DFT results

| formula | case | theory | Cu–H internuclear separation for the new bond in the first-listed product [Å] | Mayer bond order (MBO) of the newly formed Cu–H bond in the first product | Hirshfeld stockholder charge on the first product's copper atom [e] | newly formed Al–O bond distance in product 2 [Å] | Mayer bond order of the new Al-O bond in the second product | net charge on Al in the second product from Hirshfeld population analysis [e] |
|---|---|---|---|---|---|---|---|---|
| the gas-phase ligand exchange Cu(dmap)2 + AlH(CH3)2 → CuH(dmap) + Al(dmap)(CH3)2 | dmap: 1-dimethylamino-2-propoxide | ωB97X-D3(BJ) | 1.52 | 0.94 | 0.47 | 1.76 | 1.43 | 0.46 |